Calculated properties

r2SCAN + spin-orbit coupling predicts that cubic AlZnIrTi in F-43m, #216 (remark: The undoped crystal's own electrons and holes change the coefficient by 10 μV/K or more up to 10¹⁹ per cm³ at 600 K and up to 10²⁰ at 900 K, and the second set's often at heavier doping and lower temperature too. Those values hang on the gap, and on giving electrons and holes the same relaxation time. HSE06 gives these bands a gap of 0.71 eV) has an intrinsic electron or hole concentration at 300 K of 5.3e+16 cm^-3, an intrinsic electron or hole concentration at 600 K of 7.6e+18 cm^-3 and an intrinsic electron or hole concentration at 900 K of 5.5e+19 cm^-3.